compound  space group  method  mean atoms-in-molecules (AIM) charge on Ta [e]  mean atoms-in-molecules (AIM) charge on W [e]
TaW7  Im-3m  r2SCAN meta-GGA  0.85  -0.12